RPBE//r2SCAN+rVV10 predicts that the reaction Al* + 3 F* + 2 Zn(C2H5)2(g) → Al vacancy + AlF(C2H5)2(g) + 2 ZnF(C2H5)(g) at a top Al atom (originally bonded to 2 O and 2 F) on amorphous Al2O3 with 7.2 F per nm² (1.11 nm² cell) (remark: r2SCAN+rVV10 missed its lab check on which materials etch; one patch of a glass that a learned potential made; the surface is metastable, as it has a lower form) has an overall reaction energy, normalised to the number of atoms removed of 2.98 eV.
rev-vdW-DF2 gives As-substituted NiAl(110) (one Al replaced in the terminating Al/Ni plane) a Δz of As from the topmost clean-surface atoms (positive outward) of 0.13 Å, an As offset from the lattice site of 0.13 Å, a r(As–nearest Ni) of 2.47 Å, a r(As–nearest Al) of 2.92 Å, a q$_{Bader}$(As) of -0.30 e and a maximum host-atom displacement Δr$_{max}$ of 0.08 Å.
r2SCAN+rVV10 gives Ta (single atom) / free-standing pristine 1L 1T-TiS$_2$ (remark: this method missed its lab check) an energy of the transition state for crossing the sheet, with the free atom as zero of -5.72 eV and an energy of the penetration transition state referenced to bulk Ta of 2.59 eV.
HSE06 on r2SCAN+rVV10 geometries gives t-ZrO$_2$:Al (P42/nmc) with 6.25% Al on the cation sublattice and 1.56% charge-compensating V_O on the O sublattice (in-plane lattice fixed to the polar phase's (001) plane at -1% biaxial strain, most stable orientation of this phase, one Zr$_{30}$Al$_2$O$_{63}$ special quasirandom structure) (remark: the same calculation in r2SCAN+rVV10 missed its lab check) a film energy relative to the polar orthorhombic phase (Pca2_1) film of 0.0 meV per formula unit.
BEEF-vdW on rescaled rev-vdW-DF2 geometries gives the IrSi(011) slab with one Sb atom substituted at the Ir site 3.5 Å below its Si-terminated surface (lattice constants ordered b < a < c) (remark: the same calculation in rev-vdW-DF2 missed its lab check on pure metals; a whole plane shifted sideways, so it may depend on the slab's size; metastable, as a structure with a displaced host atom lies lower) a substitution energy E$_{sub}$ with SbH$_3$ gas minus 3/2 H$_2$ as the Sb reservoir and solid Ir as the Ir reservoir of 1.54 eV.
PBEsol on r2SCAN geometries gives amorphous SiOCN with 11% H and one added La atom (ε$_F$ = E$_g$/2, referenced to the VBM) (remark: not checked against measurements; the glass is a bond-switching model) a charge state with the lowest formation energy of 1 e.
harmonic transition-state theory on RPBE//rev-vdW-DF2 gives the reaction Ti(CH3CH(CH3)O)4* → Ti(CH3CH(CH3)O)3* + CH3CH(CH3)O* on Si-terminated C49-TiSi2(021) (axes a < c < b) a log10 of the reverse rate constant in s⁻¹ at 300 °C, per site at unit coverages of 4.2 and a log10 of the reactive sticking probability at 300 °C of -16.6.
rev-vdW-DF2 predicts that CH$_2$CH(C)O(ads) on Mo(321) (remark: this method missed its lab check) has a formation energy relative to CH$_4$(g), H$_2$O(g) and H$_2$(g) of 1.49 eV.
PBE0-D3(BJ)/SMD//B3LYP-D4 predicts that the aqueous cleavage of the Si-O bond of SiF3-OSiH3 (a cluster model of SiO2) by water (helped by HF) (3 further explicit waters, etchant at 1 mol/L, associative path) (remark: this method missed its lab check) has an activation free energy at 25 °C (largest rise from the reactants or any earlier minimum, on or off the pathway) of 49.2 kJ/mol and a log10 of the reaction rate per bond in 1/s from the Eyring equation at 25 °C with 1 M etchant of 4.2.
HSE06 on r2SCAN geometries gives an O atom (bonded to 2 In, 1 Ga and 1 Zn at 1.88 to 2.32 Å) in amorphous 2:1:2 indium-gallium-zinc oxide (defect-free, melt-quenched sample 3) (remark: such values missed their lab check; a learned potential made the glass) a ¹⁷O QCC (C_Q) of 3.21 MHz.
r2SCAN+rVV10 gives hydroxylated monoclinic HfO$_2$ (001) surface with 7.6 bridging OH/nm², after uptake of 3.8 HCl/nm² (1.05 nm² supercell) (remark: from a provisional projection) a ⟨ICOHP⟩ of intact Hf–O back bonds, before modification, surface Hf sites taking up 1 added Cl of -5.05 eV and a mean ICOHP per intact Hf–O back bond in the modified surface, surface Hf carrying 1 added Cl of -4.51 eV.
ωB97M-V//r2SCAN+rVV10 gives the reaction O-HfCl3* + N2H4 → O-HfCl2(NHNH2)* + HCl (co-reactant's ligand exchange; following O-H* + HfCl4 → O-HfCl3* + HCl; the grafted Hf is bonded to one O and one OH of the surface) on α-cristobalite SiO2(101) with 4.9 single silanols per nm² (1.63 nm² cell) (remark: r2SCAN+rVV10 missed its lab check on barriers; the saddle may be that of another motion) a ΔE‡ (from the adsorbed state) of 1.75 eV, an apparent barrier referenced to separated reactants of 0.37 eV, a backward barrier from the adsorbed products of 0.06 eV and a ΔE‡_overall, largest rise from any state to a subsequent one, desorption step included of 1.98 eV.